Calculated properties

Within HSE06 on r2SCAN geometries, an O atom (bonded to 3 In; 3.01 Å from the defect) at an O vacancy holding two H (charge +2; as one H on metal and a hydroxyl; the missing O was bonded to 4 In; nearest metals In at 2.1 Å, In at 2.2 Å, In at 2.3 Å, In at 2.7 Å and In at 3.6 Å) in amorphous mixed oxide of indium, gallium and zinc in the atomic proportions 4:1:1 (remark: such values missed their lab check; a learned potential made the glass; includes a lasting rearrangement of the glass) is found to have a nuclear quadrupole coupling constant C_Q of ¹⁷O of 6.37 MHz.

Within r²SCAN, an O atom (bonded to 1 In, 1 Ga and 1 Zn; 2.68 Å from the defect) at an O vacancy holding one H (charge -1; as H on metal; the missing O was bonded to 2 In, 1 Ga and 1 Zn; nearest metals In at 1.9 Å, Ga at 1.9 Å, Zn at 2.0 Å, In at 2.7 Å and Ga at 3.6 Å) in amorphous InGaZnO4 (cooled at 270 K/ps) (remark: such values missed their lab check; a learned potential made the glass; it may ionize in a larger cell; metals trap two of the electrons, and in HSE06 such forms are almost never as stable as charge +1) is found to have a nuclear quadrupole coupling constant C_Q of ¹⁷O of 3.95 MHz and an asymmetry parameter of the nuclear quadrupole interaction of 0.10.

An O atom (bonded to 2 Ga and 1 Zn; 2.89 Å from the defect) at interstitial H (charge -1; as a hydroxyl; nearest metals Ga at 2.3 Å, In at 2.7 Å, Ga at 2.9 Å, In at 2.9 Å and Ga at 2.9 Å) in amorphous mixed oxide of indium, gallium and zinc in the atomic proportions 2:2:1 was studied in LAK on r2SCAN geometries (remark: such values missed their lab check; a learned potential made the glass; metals trap two of the electrons, and in HSE06 such forms are almost never as stable as charge +1), where its nuclear quadrupole coupling constant C_Q of ¹⁷O equals 5.42 MHz.

Within LAK on r2SCAN geometries, an O atom (bonded to 1 In and 3 Zn; 2.71 Å from the defect) at interstitial H (charge -1; as a hydroxyl; nearest metals Zn at 2.5 Å, Zn at 2.5 Å, Zn at 2.6 Å, Ga at 2.7 Å and In at 2.8 Å) in amorphous mixed oxide of indium, gallium and zinc in the atomic proportions 1:1:2 (remark: such values missed their lab check; a learned potential made the glass; metals trap two of the electrons, and in HSE06 such forms are almost never as stable as charge +1; includes a lasting rearrangement of the glass) is found to have a nuclear quadrupole coupling constant C_Q of ¹⁷O of 4.00 MHz.

An O atom (bonded to 3 In and 1 Ga; 2.44 Å from the defect) at interstitial H (charge +1; as a hydroxyl; nearest metals In at 2.5 Å, In at 2.6 Å, Ga at 2.6 Å, In at 2.6 Å and In at 2.7 Å) in In-Ga-O in the amorphous phase (In:Ga at. ratio 2:1) was studied in HSE06 on r2SCAN geometries (remark: such values missed their lab check; a learned potential made the glass), where its nuclear quadrupole coupling constant C_Q of ¹⁷O equals 1.60 MHz.

Within LAK on r2SCAN geometries, an O atom (bonded to 2 In, 1 Ga and 1 Zn at 1.87 to 2.43 Å) in amorphous In-Ga-Zn oxide (In:Ga:Zn = 10:1:1) (defect-free, quenched sample 4) (remark: such values missed their lab check; a learned potential made the glass) is found to have a nuclear quadrupole coupling constant C_Q of ¹⁷O of 1.84 MHz.

Within HSE06 on r2SCAN geometries, an O atom (bonded to 3 In; 3.36 Å from the defect) at interstitial H (charge -1; as H on metal; nearest metals In at 1.9 Å, In at 2.0 Å, In at 3.2 Å, In at 3.4 Å and In at 3.5 Å) in In-Ga-O in the amorphous phase (In:Ga at. ratio 3:1) (remark: such values missed their lab check; a learned potential made the glass; usually not the lowest form at this charge) is found to have a nuclear quadrupole coupling constant C_Q of ¹⁷O of 5.35 MHz.

Within LAK on r2SCAN geometries, an O atom (bonded to 1 In and 3 Zn; 3.41 Å from the defect) at interstitial H (charge -1; as a hydroxyl; nearest metals Zn at 2.2 Å, Zn at 2.4 Å, Zn at 2.4 Å, Zn at 2.4 Å and Zn at 2.4 Å) in In-Zn-O in the amorphous phase (In:Zn at. ratio 1:3) (remark: such values missed their lab check; a learned potential made the glass; it may ionize in a larger cell; metals trap two of the electrons, and in HSE06 such forms are almost never as stable as charge +1) is found to have a nuclear quadrupole coupling constant C_Q of ¹⁷O of 2.19 MHz.

An O atom (bonded to 2 In and 2 Ga at 1.86 to 2.20 Å) in In-Ga-O in the amorphous phase (In:Ga at. ratio 1:2) (quenched structure 1, no defects) was studied in HSE06 on r2SCAN geometries (remark: such values missed their lab check; a learned potential made the glass), where its nuclear quadrupole coupling constant C_Q of ¹⁷O equals -2.75 MHz.

An O atom (bonded to 2 In and 1 Ga; 1.88 Å from the defect) at interstitial H (charge +1; as a hydroxyl; nearest metals In at 2.5 Å, In at 2.7 Å, Zn at 2.8 Å, In at 2.9 Å and In at 3.0 Å) in amorphous mixed oxide of indium, gallium and zinc in the atomic proportions 5:1:3 was studied in LAK on r2SCAN geometries (remark: such values missed their lab check; a learned potential made the glass), where its nuclear quadrupole coupling constant C_Q of ¹⁷O equals 3.74 MHz.

An O atom (bonded to 3 In and 1 Zn; 3.31 Å from the defect) at an O vacancy (charge 0; the missing O was bonded to 4 In; nearest metals In at 2.2 Å, In at 2.2 Å, In at 2.4 Å, In at 2.4 Å and In at 3.1 Å) in amorphous mixed oxide of indium, gallium and zinc in the atomic proportions 4:2:3 was studied in r²SCAN (remark: such values missed their lab check; a learned potential made the glass), where its nuclear quadrupole coupling constant C_Q of ¹⁷O equals 2.41 MHz and its asymmetry parameter of the nuclear quadrupole interaction equals 0.18.

Within r²SCAN, an O atom (bonded to 4 In at 2.16 to 2.30 Å) in In2O3 with an amorphous structure (quenched structure 2, no defects) (remark: such values missed their lab check; a learned potential made the glass) is found to have a nuclear quadrupole coupling constant C_Q of ¹⁷O of -2.16 MHz and an asymmetry parameter of the nuclear quadrupole interaction of 0.54.

An O atom (bonded to 3 In; 2.95 Å from the defect) at an O vacancy (charge +2; the missing O was bonded to 1 In, 1 Ga and 1 Zn; nearest metals Ga at 2.1 Å, Zn at 2.1 Å, In at 2.3 Å, In at 3.7 Å and In at 3.8 Å) in amorphous mixed oxide of indium, gallium and zinc in the atomic proportions 2:1:1 was studied in r²SCAN (remark: such values missed their lab check; a learned potential made the glass), where its nuclear quadrupole coupling constant C_Q of ¹⁷O equals 5.33 MHz and its asymmetry parameter of the nuclear quadrupole interaction equals 0.30.

Within HSE06 on r2SCAN geometries, an O atom (bonded to 3 Ga at 1.83 to 2.04 Å) in Ga-Zn-O in the amorphous phase (Ga:Zn at. ratio 2:1) (quenched structure 1, no defects) (remark: such values missed their lab check; a learned potential made the glass) is found to have a nuclear quadrupole coupling constant C_Q of ¹⁷O of 5.77 MHz.

Within r²SCAN, an O atom (bonded to 2 Ga and 2 Zn; 2.99 Å from the defect) at interstitial H (charge +1; as a hydroxyl; nearest metals Ga at 2.3 Å, Ga at 2.3 Å, Zn at 2.7 Å, In at 2.8 Å and Zn at 3.0 Å) in amorphous mixed oxide of indium, gallium and zinc in the atomic proportions 2:1:2 (remark: such values missed their lab check; a learned potential made the glass) is found to have a nuclear quadrupole coupling constant C_Q of ¹⁷O of 4.40 MHz and an asymmetry parameter of the nuclear quadrupole interaction of 0.71.

Within HSE06 on r2SCAN geometries, an O atom (bonded to 4 Zn; 3.47 Å from the defect) at interstitial H (charge +1; as a hydroxyl; nearest metals Zn at 2.4 Å, Zn at 2.5 Å, Zn at 2.6 Å, Zn at 2.6 Å and Zn at 2.7 Å) in In-Zn-O in the amorphous phase (In:Zn at. ratio 1:5) (remark: such values missed their lab check; a learned potential made the glass; includes a lasting rearrangement of the glass; the sign means little, as η is near 1) is found to have a nuclear quadrupole coupling constant C_Q of ¹⁷O of -0.96 MHz.